## monoclinic Zr3Ge3N8 [C2], Ga substitutional on Ge (Ga(Ge)) (site 2 of 2), 1 in 6
PET-OMat-S (machine-learned potential) results
ΔE_sub: 0.06 eV

## cubic CoZrF6 [Fm-3m], Ta substitutional on Zr (Ta(Zr)), 1 in 4
PBEsol results
ΔE_sub: 2.39 eV

## trigonal TaSn2S5Se [P3m1], Br substitutional on S (Br(S)) (site 4 of 5), 1 in 20
r2SCAN+D3(BJ) results
ΔE_sub: -0.32 eV

## layered hexagonal ScN, Sb substitutional on N (Sb(N)), 1 in 16
LDA results
remark: doubtful: it includes the strain energy of another functional's geometry
ΔE_sub: 8.21 eV

## trigonal In3GaSe3S [P3m1], Cd substitutional on In (Cd(In)) (site 1 of 3), under +3% of biaxial strain in the (0001) plane (on the ordered crystal's own axes), 1 in 12
PBE+D3 results
remark: doubtful: it includes the strain energy of another functional's geometry
ΔE_sub: 0.75 eV

## trigonal Mg2VBr6 [P-31m], Cd substitutional on Mg (Cd(Mg)), 1 in 6
BLYP results
remark: doubtful: it includes the strain energy of another functional's geometry
ΔE_sub: 2.16 eV

## monoclinic HfNbZr2Ti2N6 [Pm], Sn substitutional on Zr (Sn(Zr)) (site 1 of 2), 1 in 4
r²SCAN results
remark: doubtful: it includes the strain energy of another functional's geometry
ΔE_sub: 6.48 eV

## LiBiF6 [R-3], Mo substituting for Bi, 1 in 4
PBE results
ΔE_sub: -4.24 eV

## trigonal ordered Ge0.25Si0.75 [P3m1], Mg substitutional on Si (Mg(Si)) (site 5 of 9), 1 in 27
PBEsol results
remark: doubtful: it includes the strain energy of another functional's geometry
ΔE_sub: 1.99 eV

## monoclinic Mg2GeSiN4 [P21], C substitutional on N (C(N)) (site 4 of 4), 1 in 16
PBEsol results
ΔE_sub: 4.05 eV

## LaYAl2O6 [R32], Cd substituting for Al, 1 in 8
PBEsol results
ΔE_sub: 8.33 eV

## GeSiS4 [I-4], Ga substituting for Ge, 1 in 5
PBE results
ΔE_sub: 0.45 eV